Task: estimate the PBE0-D3(BJ)//ωB97X-D3(BJ) result for the product adduct in the gas-phase ligand-exchange reaction of MoO<sub>2</sub>I<sub>2</sub> with Al(CH<sub>3</sub>)<sub>3</sub> to give MoO<sub>2</sub>(CH<sub>3</sub>)I and Al(CH<sub>3</sub>)<sub>2</sub>I (singlet state) (remark: not checked against measurements).
Answer: enthalpy at 298 K relative to the separated reactants -123.9 kJ/mol

Task: estimate the r2SCAN result for an O atom (bonded to 3 Ga at 1.85 to 2.07 Å) in amorphous phase of In-Ga-Zn-O with 2:2:1 cation stoichiometry (quenched structure 3, no defects) (remark: such values missed their lab check; a learned potential made the glass).
Answer: quadrupole coupling C_Q of ¹⁷O 5.34 MHz and field-gradient asymmetry η 0.14

Q: What does PW6B95-D3(BJ)//ωB97X-D3(BJ) give for the gas-phase reaction Si(CH3)3(NHSi(CH3)3) + SiCl(OSiH3)3 → SiCl(CH3)3 + Si(CH3)3(NHSi(OSiH3)3) (second reactant: a molecular model of a chloride; surface modeled: silica) (remark: not checked against measurements; part of the path wasn't followed, so the barrier may be higher)?
A: The activation enthalpy at 298 K (from separated reactants, singlet path) is 61.2 kJ/mol.

Task: estimate the HSE06+D3(BJ)//r²SCAN+rVV10 result for a 6-atom silver cluster supported on bare β-Si<sub>3</sub>N<sub>4</sub>(0001) (most stable configuration found, no reaction with the surface) (remark: the same calculation in r2SCAN+rVV10 missed its lab check; the surface is metastable, as it has a lower form; the flat form isn't level).
Answer: binding energy per atom against isolated adatoms (positive if bound) 0.28 eV, binding energy per atom against free atoms (positive if bound) 2.57 eV and energy to split into adsorbed clusters of 4 and 2 atoms 0.61 eV

Task: estimate the LAK + Boltzmann transport result for Si-terminated C54 TiSi2(010) under a thin melt-quenched SiO2 layer (layer of 39 atoms per nm², mean of 2 samples, cut with its top layer 0.72 Å above the next (Ti) layer, 163 Å² surface cell, with a the shortest axis and c the longest) (remark: the same calculation in r2SCAN missed its lab check on pure metals; a learned potential made the layer; the bare face reconstructs in this cell).
Answer: diffuseness 1 - p of electron scattering (share of drift momentum lost, 0 if specular) 0.798, added resistivity times thickness per surface of a thick film (averaged over current directions) 15.46 μΩ cm nm, added resistivity times thickness per surface of a thick film (current along [100]) 14.98 μΩ cm nm and added resistivity times thickness per surface of a thick film (current along [001]) 15.97 μΩ cm nm

Task: estimate the HSE06 result for Pd on Si's site in diamond cubic Si (space group Fd-3m) (charge -1, spin 1/2, about C1 symmetry, nucleus: Si with 4 Si at 2.35 to 2.36 Å, 6.0 Å from the atom with the most spin) (remark: not the lowest state that a search found; the ground state is unsure).
Answer: net spin on the atom (in its Voronoi cell) 0.031 electrons, net s spin on the atom (in its PAW sphere) 0.003 electrons, net p spin on the atom (in its PAW sphere) 0.012 electrons and net d spin on the atom (in its PAW sphere) 0.001 electrons

Q: What does r²SCAN+rVV10//rev-vdW-DF2 give for O2 adsorbed on Ir(111) precovered with 1.2 (EtCp) per nm² (1.61 nm² cell) (remark: the same calculation in rev-vdW-DF2 missed its lab check on clean surfaces)?
A: The adsorption energy (negative if bound) is -1.70 eV.

Q: What does RPBE on rescaled rev-vdW-DF2 geometries give for Br in place of one Si atom in the top plane of the Si-terminated IrSi(011) surface (axes b < a < c, Br relaxes off the site) (remark: the same calculation in rev-vdW-DF2 missed its lab check on pure metals)?
A: The substitution energy (Br taken from gaseous HBr minus ½ H2, Si returned to solid Si) is 1.34 eV.

Q: What does rev-vdW-DF2 give for Fe adatom on a free-standing 1H-TaS<sub>2</sub> monolayer containing a single top-layer S vacancy (at the saddle point for penetration through the sheet)?
A: The height above the sheet's mid-plane is -0.31 Å, the Bader charge of Fe is 0.28 e, the Hirshfeld moment of Fe is 1.46 μB, the net spin moment is 2.31 μB, the shortest Fe-S distance is 2.22 Å and the shortest Fe-Ta distance is 2.36 Å.

Task: estimate the ωB97M-V/SMD//B3LYP-D4 with no outer waters result for the aqueous conversion of [Zn(H2PO4)(H2O)5]⁺ (octahedral, singlet, ligand bound by 1 phosphoryl O, protonated at phosphoryl O ×2) to [Zn(H2PO4)(H2O)4]⁺ (trigonal bipyramidal, singlet, ligand bound by 1 phosphoryl O, protonated at phosphoryl O ×2) (balanced by liquid water; ligand, in any protonation state: phosphate) (remark: not checked against measurements).
Answer: standard Gibbs energy change at 25 °C 12.4 kJ/mol

Q: What does HSE06 on r²SCAN+rVV10 geometries give for Hf<sub>0.5</sub>Zr<sub>0.5</sub>O<sub>2</sub>, tetragonal, S.G. P42/nmc, cation sites 3.12% Gd and 3.12% Ta (zero external stress, random alloy modelled by one Hf<sub>15</sub>Zr<sub>15</sub>GdTaO<sub>64</sub> SQS) (remark: not checked against measurements; 4f levels left out)?
A: The calculated band gap (counting any defect levels) is 5.6 eV.

Q: What does DD-PBE0 + transition-state theory with r²SCAN prefactors give for oxygen vacancy in amorphous In–Ga–Zn–O (In:Ga:Zn = 1:3:2) (model 3 (168 atoms/cell)) (remark: a learned potential made the glass; not checked against measurements; the highest saddle's energy is only estimated)?
A: The log10 of the defect's diffusivity in cm²/s (charge +2, at 100 °C) is -18.8, the log10 of the defect's diffusivity in cm²/s (charge +2, at 200 °C) is -15.0, the log10 of the defect's diffusivity in cm²/s (charge +2, at 300 °C) is -12.7 and the log10 of the defect's diffusivity in cm²/s (charge +2, at 400 °C) is -11.1.

Task: estimate the transition-state theory on rev-vdW-DF2//r²SCAN+rVV10 result for (cyclopentadienyl)trimethoxohafnium adsorbed on pristine Ru(0001) (A = 1.01 nm², P = 10 Pa) (remark: this method missed its lab check on desorption).
Answer: log10 of the equilibrium fractional coverage by the intact molecule, ignoring reactions (250 °C) 0.0

Q: What does scalar-relativistic r²SCAN give for an isolated neutral Ga–Xe atom pair (lowest electronic state found, unrestricted calculation)?
A: The net number of unpaired spins (1.3 Å apart) is 1, the net number of unpaired spins (1.4 Å apart) is 1, the net number of unpaired spins (1.5 Å apart) is 1, the net number of unpaired spins (1.6 Å apart) is 1, the net number of unpaired spins (1.8 Å apart) is 1 and the net number of unpaired spins (2 Å apart) is 1.

Task: estimate the rev-vdW-DF2 result for Ti(CH3C(CH3)O) adsorbed on Si-terminated C54-TiSi2(111).
Answer: shortest bond from adsorbate Ti to surface Si 2.48 Å, shortest bond from adsorbate Ti to surface Ti 2.70 Å, shortest bond from adsorbate C to surface Si 2.37 Å, Ti-C bond length within the adsorbate 2.35 Å, C-C bond length within the adsorbate 1.52 Å and Ti-O bond length within the adsorbate 1.84 Å

Q: What does r²SCAN+rVV10 give for the band of the less bonded N-H stretch of hydrogen-bonded NH2 bonded to Ga (3 modes per cell) on GaN(0001) with Ga on-top site coverages θ(NH<sub>2</sub>) = 0.75 and θ(NH<sub>3</sub>) = 0.25 (A<sub>cell</sub> = 1.0 nm²) (remark: not checked against measurements; the slab has an unscreened polarization field)?
A: The infrared intensity (per cell, field normal to the surface) is 0.0 km/mol.